{"compound": "Ni3 Pd4", "space_group": "R-3m, No. 166", "system": "ε_biax = +1% in the (0001) plane", "method": "MEAM (force field)", "atomic volume [Å^3/atom]": 13.5}